According to PBEsol, Cs3NaAu4 [No. 221] has a calculated minimum direct band gap of 0.583 eV.

At the HSE06 level, NaScOsH6 [No. 216] (at the lattice parameters of NaLaOsH6) shows a calculated minimum direct band gap of 3.307 eV.